crystal; space group; case; functional; remark; substitution energy [eV]
YNi4Zn8; C2/m; Pt substituting for Ni, 1 in 8; DFT-LDA; doubtful: it includes the strain energy of another functional's geometry; -0.66
Mg3CuAl3Ge2; P31m, No. 157; Bi(Ge) defect, site fraction 1/6; GGA-PBEsol; -; 0.92
Ba3InSe4Br; Fmmm, No. 69; I(Br) defect, site fraction 1/4; GGA-PBEsol; -; 0.72
Ag2CdGeS4; Pna2_1, No. 33; Sn(Ge) defect, site fraction 1/4; GGA-PBEsol; -; 0.03
Sc4C3; I-43d; As substituting for C, 1 in 12; HSE; doubtful: it includes the strain energy of another functional's geometry; 0.16
Mg6LaIn2; P4/mmm, No. 123; Ga(In) defect, site fraction 1/8; BLYP; -; -0.30
WSSe; P-6m2, No. 187; Mo(W) defect (next to 6 S), site fraction 1/8; rev-vdW-DF2; -; -0.24
Hg10SSeTe8; P1, No. 1; P(Te) defect (site 7 of 8), site fraction 1/16; r2SCAN+D4; doubtful: it includes the strain energy of another functional's geometry; 0.95
WTiMo2S8; Pmm2; Sb substituting for Mo (site 2 of 2), 1 in 4; HSE06+D3(BJ); doubtful: it includes the strain energy of another functional's geometry; 4.30
Ca5As3; P6_3/mcm, No. 193; Ta(Ca) defect (14-fold site), site fraction 1/20; GAM; doubtful: it includes the strain energy of another functional's geometry; 3.72
Ca2LaIn9; P4/mmm, No. 123; Cd(In) defect (site 4 of 4), site fraction 1/18; r2SCAN+SOC; doubtful: it includes the strain energy of another functional's geometry; 0.23
H2CdO2; Cm; Ga substituting for Cd, 1 in 6; MACE-MPA-0 (machine-learned potential); -; -0.67
Mg13Ag2; P-1; Li substituting for Ag, 1 in 6; mBEEF; doubtful: it includes the strain energy of another functional's geometry; 0.55
CoAl5; P-3m1, No. 164; Pb(Al) defect (site 2 of 3), site fraction 1/20; r²SCAN; doubtful; 2.34
copper aluminate; I4_1/amd, No. 141; Na(Al) defect, site fraction 1/8; r²SCAN; doubtful: it includes the strain energy of another functional's geometry; 6.31
GeCr2VSe6; R3, No. 146; Bi(Ge) defect, site fraction 1/4; r²SCAN; -; -0.02
ScNi2P2; P-3m1, No. 164; Ta(Sc) defect, site fraction 1/6; r²SCAN; -; 1.51
Hf4ZrCN4; I4mm; As substituting for N (site 1 of 4), 1 in 20; SevenNet-0 (machine-learned potential); -; 4.56
HfMoSi; P31m; Ta substituting for Mo, 1 in 9; PET-OMAD-S (machine-learned potential); -; 0.26
V2Mn3CoSi2; R3m; Pt substituting for Co, 1 in 4; DFT-LDA; doubtful: it includes the strain energy of another functional's geometry; 0.57
NiAu2In; P4/mmm; Cu substituting for Au, 1 in 16; PET-OMat-S (machine-learned potential); -; 0.10
Y3ScIn4N8; Cm, No. 8; Cd(In) defect (site 3 of 4), site fraction 1/8; MACE-MPA-0 (machine-learned potential); -; 0.52
post-perovskite calcium iridate; -; Fe(Ir) defect, site fraction 1/6; HSE; doubtful: it includes the strain energy of another functional's geometry; -3.39
PdCuSn4; Fmmm, No. 69; Cd(Cu) defect, site fraction 1/4; PET-MAD-S 1.6 (machine-learned potential); -; 0.11